Formula & Symmetry & System & Theory & Remark & Result \\
\hline
cubic RuSi (ruthenium monosilicide) & Pm-3m & V_Si–Cl complex, Cl coordinated by 8 Ru and 6 Si, vacancy formation energy included, Cl from HCl releasing H2, removed Si referenced to elemental Si & r2SCAN+rVV10 on rescaled r2SCAN geometries & not checked against measurements & solution energy (without zero-point energy) 5.01 eV; solution energy (with zero-point energy from r2SCAN) 5.00 eV \\
baddeleyite (zirconium oxide) & - & O-O pair (O_i–O_i), defect charge +1, electron spin 1/2, point symmetry ~C1 & hybrid DFT (HSE06) & - & net spin on all the O atoms 1.03 electrons; net spin on all the Zr atoms -0.03 electrons \\
dissociation of adsorbed CH3CH2CH2CH into adsorbed CH3CH2CH2C and H on the Ni/Si-terminated NiSi(111) surface & - & - & rev-vdW-DF2 & - & C-H distance in the transition state (breaking bond) 1.75 Å; magnitude of the transition state's imaginary frequency (rigid slab) 1047 cm-1; net Bader charge on the adsorbate in the transition state -1.71 e; zero-point correction to the forward barrier -0.17 eV \\
rearranged model of OH-containing a-SiO2 with HF adsorbed at an areal density of 2.8 nm⁻² & - & 1.45 nm^2 surface supercell & r2SCAN+rVV10 & a rebuilt layer, which a real surface needn't reach; one patch of a glass that a learned potential made & mean Bader charge (added F bonded to 1 Si) -0.86 e; mean F-Si bond length (added F bonded to 1 Si) 1.575 Å \\
a single Fe adatom on Mo(110) & - & - & transition-state theory on RPBE with r2SCAN+rVV10's prefactor & the same calculation in r2SCAN+rVV10 missed its lab check on barriers & rate per path of hopping in the easiest direction (25 °C) 400000 s⁻¹; rate per path of hopping in the easiest direction (100 °C) 8.7e+06 s⁻¹; rate per path of hopping in the easiest direction (250 °C) 2.9e+08 s⁻¹; rate per path of hopping in the easiest direction (400 °C) 2e+09 s⁻¹ \\
fluorinated (111)-oriented slab of bixbyite In2O3 with 3.4 × 10¹⁴ fluorine atoms per cm² & - & top In atom (originally bonded to 3 O and 3 F) carrying 1 NH3, 1.78 nm^2 surface supercell & r2SCAN+rVV10 & a state may be metastable & Bader charge of the In atom 1.96 e; total Bader charge of the ligands 0.18 e; outward displacement of the In atom 0.20 Å; length of the In atom's shortest bond to the surface 2.11 Å; number of the In atom's remaining bonds to the surface 6 \\
4H-carborundum & P63mc & N-Cl pair (NC–ClC), 4H phase, q = 0, C lattice site with 4 C–Si distances of 1.88–1.90 Å & DFT (r2SCAN) & such values missed their lab check & initial-state C 1s binding-energy shift from the perfect crystal (one atom 2.6 Å from the defect's centre) 0.23 eV; initial-state C 1s binding-energy shift from the perfect crystal (one atom 2.7 Å from the defect's centre) 0.35 eV; initial-state C 1s binding-energy shift from the perfect crystal (one atom 3.2 Å from the defect's centre) 0.48 eV; initial-state C 1s binding-energy shift from the perfect crystal (one atom 3.4 Å from the defect's centre, the lower in value of 2 sorts there) 0.08 eV; initial-state C 1s binding-energy shift from the perfect crystal (one atom 3.4 Å from the defect's centre, the higher in value of 2 sorts there) 0.40 eV; initial-state C 1s binding-energy shift from the perfect crystal (one atom 3.5 Å from the defect's centre) 0.31 eV \\
the aqueous cleavage of the Sn-O bond of Sn(OH)3-OGa(OH)2(H2O) (a cluster model of an oxide of In, Ga, Zn or Sn, such as IGZO or ITO) by water & - & 3 further explicit waters, in pure water, hydrolysis & LC-ωPBE-D3(BJ)/SMD//B3LYP-D4 & this method missed its lab check; the metal has fewer neighbors than in many solids, so may react far more easily than its film; the metal may hold too few waters; ωB97M-V's barriers on metals are below measured ones; forms with a further bridge, which can be much lower, were left out & Gibbs energy barrier at 25 °C (largest rise from the reactants or any minimum reached first) 42.9 kJ/mol; log10 of the Eyring rate per bond in s⁻¹ (25 °C, in pure water) 5.3 \\
amorphous In-Ga-O with In:Ga = 2:1 & - & O atom (bonded to 1 In and 2 Ga at 1.84 to 2.18 Å), pristine structure from quench run 1 & LAK on r2SCAN geometries & such values missed their lab check; a learned potential made the glass & quadrupole coupling C_Q of ¹⁷O 3.61 MHz \\
tetragonal (P42/nmc) Hf0.5Zr0.5O2 with Gd on 12.5% of the cation sites, Ti on 6.25% of the cation sites and compensating vacancies on 3.12% of the O sites & - & stress-free, one quasi-random Hf13Zr13Gd4Ti2O62 cell & HSE06 on r2SCAN+rVV10 geometries & the same calculation in r2SCAN+rVV10 missed its lab check; the polar phase is strongly distorted; the tetragonal cell is distorted, and is tetragonal only on average & energy relative to the polar Pca21 phase -24.3 meV per formula unit \\
C54 TiSi2 & Fddd & - & rev-vdW-DF2 & not checked against measurements & harmonic free energy of formation at 200 °C -0.529 eV/atom; harmonic free energy of formation at 300 °C -0.527 eV/atom; harmonic free energy of formation at 400 °C -0.526 eV/atom \\
the reaction NbCp(CO)3* → NbCp(CO)2* + CO* on Si-terminated NbSi2(10-12) & - & - & r2SCAN+rVV10//rev-vdW-DF2 & the same calculation in rev-vdW-DF2 missed its lab check; the surface itself rearranges; the barrier may be too low, as DFT didn't follow the whole path; the barrier may be far too high, as the path may not begin at the reactant's lowest pose; an earlier saddle may be higher & activation barrier from the adsorbed reactant 0.46 eV \\
N in place of one W atom 3.1 Å below the W(100) surface & - & N relaxes off the site & RPBE on rescaled rev-vdW-DF2 geometries & the same calculation in rev-vdW-DF2 missed its lab check on pure metals & substitution energy (N taken from gaseous NH3 minus 3/2 H2, W returned to solid W) 3.24 eV; segregation energy (from the like site 4.6 Å deep, negative if this site is favored) -0.05 eV \\
monoclinic hafnium dioxide & P21/c & H-C pair (H_i–C_O), charge 0, spin 1/2, on the O site with 3 Hf at a mean 2.08 Å, about C1 symmetry, nucleus: Hf with 6 O at 2.08 to 2.21 Å, 1 C at 2.18 Å and 1 H at 2.24 Å, 2.18 Å from the atom with the most spin & DD-PBE0 on HSE06 geometries & this charge is never the stable one; the isotropic part lacks core polarization & isotropic ¹⁷⁷Hf hyperfine coupling a 24.3 MHz; axial ¹⁷⁷Hf hyperfine coupling b (A∥ = a + 2b) 3.56 MHz \\
reaction Al(CH3CH(CH2)CH3)* + H* → Al* + CH3CH(CH3)CH3* on Al-terminated Al3Ta(110) & - & - & optB88-vdW//rev-vdW-DF2 & this method puts whole depositions too far uphill & reaction energy (each species adsorbed separately) -0.65 eV \\
amorphous phase of In-Ga-Zn-O with 3:1:2 cation stoichiometry & - & O vacancy (charge +1; the missing O was bonded to 2 In, 1 Ga and 1 Zn; nearest metals In at 1.7 Å, In at 1.9 Å, Ga at 2.2 Å, Zn at 3.0 Å and Ga at 3.4 Å) & DFT (r2SCAN) & not checked against measurements; a learned potential made the glass; it may ionize in a larger cell; this form is never the stable one in HSE06 & standard deviation of the whole ESR pattern from In, Ga and H hyperfine splittings 328.6 mT; standard deviation of the whole ESR pattern from In, Ga and H hyperfine splittings (without the nucleus that adds most) 97.2 mT; participation ratio of the spin (as a share of a cell of about 170 atoms) 0.058 \\